Simulation summary

adsorbed H2 on β-phase Mo2N(001) with a mixed Mo–N termination | r2SCAN+rVV10//rev-vdW-DF2 (remark: the same calculation in rev-vdW-DF2 missed its lab check on binding energies) | ΔG of adsorption at 200 °C and a pressure of 10 Pa, harmonic adsorbate model 0.34 eV | ΔG of adsorption at 300 °C and a pressure of 10 Pa, harmonic adsorbate model 0.54 eV | ΔG of adsorption at 400 °C and a pressure of 10 Pa, harmonic adsorbate model 0.75 eV
silicon-rich hydrogenated amorphous silicon nitride (SiN:H) with 13% H (modelled as Si52N56H16), reaction Si-H + HF → Si-F + H2 of one molecule with one Si-H bond, at one 1.47 Å bond picked as typical, with the attacked Si bonded to 1 H and 3 N, and the leaving H to 1 Si | r2SCAN on r2SCAN+rVV10 geometries (remark: not checked against measurements; the glass is a bond-switching model) | initial-state energy (molecule next to the bond) referenced to the free gas and the bare glass 0.34 eV
bare TiN(100), MoO2Cl2 adsorbed on a full inhibitor layer of acetic acid (bound by AcOH → C2H3O2* + ½ H2; 5.6 per nm²), 1.78 nm² cell, gas at 10 Pa | transition-state theory on optB88-vdW//r2SCAN+rVV10 (remark: not checked against measurements; the adsorbed precursor is ionized, so this holds only at about one per cell; with estimated vibrations) | log10 θeq of the intact molecule at 400 °C, neglecting reactions -7.4
the gas-phase ion-pair formation e⁻ + AlH3(SMe2) → AlH2(SMe2)⁺ + H⁻ + e⁻ | r2SCAN-D4//ωB97X-D3(BJ) (remark: not checked against measurements) | Eth (thermochemical, 0 K) 8.45 eV
the gas-phase reaction InH3(PH3) → InH3 + PH3 | a collision-limit estimate on r2SCAN-D4//PBE0-D3(BJ) (remark: not checked against measurements) | log10 of the upper limit to the high-pressure-limit rate constant (s⁻¹) at 200 °C 10.9 | log10 of the upper limit to the high-pressure-limit rate constant (s⁻¹) at 300 °C 11.7 | log10 of the upper limit to the high-pressure-limit rate constant (s⁻¹) at 400 °C 12.3
AlH(CH3)2Cl(ads) → Al(CH3)2Cl(ads) + H(ads) on Al-terminated RuAl(100) | harmonic transition-state theory on optB88-vdW//rev-vdW-DF2 (remark: the same calculation in rev-vdW-DF2 missed its lab check on barriers) | log10 of the forward rate coefficient in s⁻¹ at 200 °C 6.6 | log10 of the forward rate coefficient in s⁻¹ at 300 °C 7.7 | log10 of the forward rate coefficient in s⁻¹ at 400 °C 8.5 | log10 of the backward rate constant in site⁻¹ s⁻¹ at 300 °C and unit coverages 9.9
amorphous In-Ga-Zn oxide (In:Ga:Zn = 3:1:2), In atom (bonded to 6 O at 2.14 to 2.37 Å), defect-free, quenched sample 5 | HSE06 on r2SCAN geometries (remark: such values missed their lab check, which had only other elements; a learned potential made the glass; the sign means little, as η is near 1) | ¹¹⁵In NQCC (C_Q) -194 MHz
Cl/Si(100)-(2×1) at one Cl per dimer atom, reaction AsH3 → AsH2* + H* (opening one of the surface's Si-Si bonds), cell footprint 1.18 nm² | optB88-vdW//r2SCAN+rVV10 (remark: r2SCAN+rVV10 missed its lab check on barriers) | activation barrier from the adsorbed state 1.99 eV | ETS − E(separated reactants) 1.80 eV
a-HfO2 (6.7 OH/nm²), tetrakis(dimethylamido)hafnium adsorbed on a full inhibitor layer of aniline (bound by aniline + OH* → C6H6N* + H2O; 4.2 per nm²), cell footprint 1.19 nm² | HSE06-D3(BJ)//r2SCAN+rVV10 (remark: not checked against measurements; one patch of a glass that a learned potential made) | energy change on adsorption of the intact molecule (negative if bound) -0.80 eV
the aqueous oxidation of the Si-C bond of SiF3-CH3 (a cluster model of a low-k organosilicate) by peracetic acid, 3 further explicit waters, etchant at 1 mol/L, multistep oxidation | PBE0-D3(BJ)/SMD//B3LYP-D4 (remark: this method missed its lab check; the change with temperature is unreliable) | log10 k (Eyring, per bond, k in s⁻¹, 80 °C, 1 M etchant) -6.9
clean Co(0001) surface, reaction MoO2Br2 → MoOBr2* + O*, cell footprint 0.84 nm² | RPBE//r2SCAN+rVV10 (remark: not checked against measurements) | reaction energy from the separated reactants to the adsorbed products, with the surface annealed -0.30 eV
In2O3 (amorphous), In atom (neighbours O at 2.04, 2.05, 2.07 and 2.14 Å; nearest metal In at 3.38 Å; 2.38 Å from the defect) at an O vacancy (charge +1; the missing O was bonded to 4 In; nearest metals In at 2.0 Å, In at 2.3 Å, In at 2.4 Å, In at 2.8 Å and In at 4.0 Å) | HSE06 on r2SCAN geometries (remark: not checked against measurements; a learned potential made the glass; it may ionize in a larger cell; this method's Ga and In couplings were 30 to 70% too small in two measured radicals; the isotropic part lacks core polarization; this form is never the stable one in HSE06) | A_iso(¹¹⁵In) 95.0 MHz | ¹¹⁵In HFCC (smallest-magnitude principal component) 89.0 MHz | ¹¹⁵In HFCC (intermediate-magnitude principal component) 90.0 MHz | largest-magnitude eigenvalue of the In-115 hyperfine matrix 106 MHz
bare NiAl(110) surface, surface Ni atom (bonded to 6 Al and 4 Ni, and to W of the adsorbate; 0.2 Å below the adsorbate-free surface's top heavy atom) beside reacted WF6 (split into F5W (on Al and Ni) and F (on Al)), coverage 1.08 × 10¹⁴ cm⁻² | RPBE ΔSCF on r2SCAN+rVV10 geometries (remark: its lab check passed, but had no case like this; other products may be lower) | Ni 2p3/2 core-level binding energy relative to EF (calibrated against one experimental peak) 853.44 eV | Ni 2p3/2 BE shift from the substrate signal 0.56 eV
perovskite SrTiO3 with 1 Sc for Ti and 1 Nb for Ti in 4 formula units, lowest arrangement found, stress-free, space group P1, pseudocubic axes a ≤ b ≤ c, single domain at 0 K and fixed strain | LDA (remark: the same calculation in r2SCAN+rVV10 missed its lab check; functionals disagree on how polar it is; the cell is polar, so this may be a frozen ferroelectric's response; omits the quantum motion that keeps real SrTiO3 non-polar) | average total (electronic + ionic) dielectric constant 295 | static dielectric constant ε0 in the a direction 319 | static dielectric tensor component εbb 456 | static k value in the c direction 111
NbC [#225], vacancy-mediated migration of Mo, occupying the Nb lattice site, associated with a missing Nb atom | PBEsol on r2SCAN geometries (remark: not checked against measurements; the ideal crystal is unstable in this method; activation energies built on it missed their lab check) | activation energy for migration in three dimensions 4.90 eV | highest saddle-point energy for solute jumps, relative to the most stable solute–vacancy pair 4.63 eV
reaction Rh(cyclo[CH2CHCHCHCHCH])(MeCp)* → Rh(MeCp)* + cyclo[CH2CHCHCHCHCH]* on Rh(111) | rev-vdW-DF2 (remark: this method puts whole depositions too far uphill) | reaction energy relative to isolated adsorbed species, without coadsorbate interactions -0.40 eV
wurtzite ZnO with 2.08% uncompensated vacancies on the oxygen sublattice, Zn48O47 periodic cell, no epitaxial constraint, relaxed lattice | HSE06 (remark: not checked against measurements) | cell length a 3.242 Å | c-axis length 5.209 Å
reaction Al(CH3CH(CH2)CH3)3F* + TiF3* → Al(CH3CH(CH2)CH3)2F* + Ti(CH3CH(CH2)CH3)F3* on Al-terminated γ-TiAl(110) | harmonic transition-state theory on RPBE//rev-vdW-DF2 | log10 of the backward rate constant in site⁻¹ s⁻¹ at 300 °C and unit coverages 3.0
CaSi2 [#166], jump of one host Si atom into a neighboring Si vacancy, Si(6c) → Si(6c) jump between equivalent sites, d = 3.87 Å, fractional displacement (0, 1, 0), site with nearest neighbor Si at 2.38 Å | r2SCAN + a wind-force scattering model (remark: this method missed its lab check; may be far off, as the crystal has few carriers; may depend on the cell's size; the calculated sign isn't robust) | electron-wind coefficient K = Z*_wind ρ for current along the jump (negative for a push along the electron flow) -147 uOhm cm
ordered Hf0.5Zr0.5O2 [#7], Ga replacing Hf, polar orthorhombic phase, Hf and Zr in alternate (001) planes, charge +1, spin 1, about C1 symmetry, nucleus: Ga with 5 O at 1.90 to 2.04 Å, part of the defect, 2.01 Å from the atom with the most spin | PBEsol on HSE06 geometries (remark: a lower, rearranged state exists) | CQ(⁶⁹Ga) -13.6 MHz | Voronoi spin population of the atom -0.008 electrons
GaF3(01-12) (5-fold-coordinated site), ligand transfer F* + SiCl2(CH3)2 → Cl* + SiFCl(CH3)2, which hands Cl to a top Ga atom (originally bonded to 5 F), simulation cell with a 2.01 nm² cross-section parallel to the surface | RPBE//r2SCAN+rVV10 (remark: not checked against measurements) | binding energy of the reactant on the surface before reaction (negative if bound) 0.13 eV | reaction energy from the separated reactants to the adsorbed products, before desorption 0.08 eV
a single Mo adatom on Cu(110) | r2SCAN+rVV10 (remark: this method missed its lab check on metal adatoms; functionals disagree on its spin; one such structure, met by chance) | free-atom-referenced adsorption energy once the atom has entered or restructured the surface -3.433 eV
amorphous In-Ga-Zn oxide (In:Ga:Zn = 1:3:6), Zn atom (bonded to 5 O; 3.29 Å from the defect) at an O vacancy holding one H (charge +1; as H on metal; the missing O was bonded to 1 In, 1 Ga and 1 Zn; nearest metals Ga at 2.0 Å, Zn at 2.3 Å, In at 2.7 Å, Zn at 3.3 Å and Zn at 3.5 Å) | LAK on r2SCAN geometries (remark: such values missed their lab check; a learned potential made the glass; includes a lasting rearrangement of the glass; the sign means little, as η is near 1) | nuclear quadrupole coupling constant C_Q of ⁶⁷Zn 13.6 MHz
gas-phase reaction SbCl3(SMe2) → SbCl3 + Me2S | PBE0-D3(BJ) (remark: not checked against measurements) | bond dissociation enthalpy, ΔH_298 44.3 kJ mol⁻¹ | ΔrS(298 K, 1 bar) 144 J/(mol K)
gas-phase reaction Al(CH3)2Cl → Al(CH3)Cl + CH3 | RPBE//PBE0-D3(BJ) (remark: not checked against measurements) | enthalpy of reaction at 298 K 305.9 kJ mol⁻¹
amorphous Si3N4 with 4.3 NH2 and 4.3 NH per nm², inhibitor layer of benzotriazole (bound by benzotriazole + NH2* → C6H4N3* + NH3), 1.16 nm² cell, 0.9 molecules per nm² | r2SCAN+rVV10 (remark: one patch of a glass that a learned potential made; the slab has a lower form) | absolute energy of the slab's highest occupied level (vs. vacuum) -4.61 eV | conduction band minimum of the slab relative to vacuum -1.98 eV
the aqueous equilibrium [TiF2(OH)2(H2O)2] + HF ⇌ [TiF3(OH)(H2O)2] + H2O | PBE0-D3(BJ)/SMD//B3LYP-D4 with 12 explicit outer waters (remark: not checked against measurements, and ωB97M-V/SMD's mean absolute error on binding constants is 1.8 log units) | base-10 logarithm of the equilibrium constant at 25 °C 3.3
single C atom adsorbed on Si-terminated C54 TiSi2(111) at a precoverage of 13.2 Si nm⁻², 1.36 nm² of surface per periodic cell | rev-vdW-DF2 (remark: the search may have missed a lower arrangement of the layer) | q_Bader(ads) -2.50 e | adsorption-induced work function shift Δφ -0.16 eV | largest harmonic frequency of the adsorbed species 708 cm-1
amorphous In-Ga-O with In:Ga = 1:1, O atom (bonded to 3 In and 1 Ga; 2.89 Å from the defect) at an O vacancy holding one H (charge +1; as H on metal; the missing O was bonded to 3 In; nearest metals In at 2.0 Å, In at 2.2 Å, In at 2.5 Å, Ga at 3.4 Å and In at 3.4 Å) | HSE06 on r2SCAN geometries (remark: such values missed their lab check; a learned potential made the glass) | ¹⁷O NMR quadrupolar coupling parameter C_Q 0.75 MHz
GaN [#216], slip by 1/6[11-2] on (111), cut through the narrowly spaced double layer, i.e. the glide set | HSE06 on r2SCAN geometries (remark: not checked against measurements) | unstable SFE with out-of-plane relaxation only 1853 mJ/m² | generalized stacking fault energy (GSFE) at the end of the slip path, relaxed only normal to the fault plane -71.1 mJ/m²
hydroxyl-terminated α-Al2O3(0001) at a bridging OH coverage of 15.3 nm⁻², surface Al atom (bonded to 5 O; 1.4 Å below the adsorbate-free surface's top heavy atom) beside intact adsorbed MoOCl4, coverage 0.73 × 10¹⁴ cm⁻² | r2SCAN on r2SCAN+rVV10 geometries (remark: a bond of the surface opens) | Bader atomic charge q(Al) in the electronic ground state 2.50 e | Bader charge on core-ionised Al, counting the hole's positive charge 2.96 e
HfN [#225], Ru on Hf's site at the coherent twin boundary through the cations on (111) | RPBE on r2SCAN geometries (remark: not checked against measurements; the reference site may not be converged; a lower structure may be missing) | segregation energy at the site closest to the fault plane (negative = bound) -0.022 eV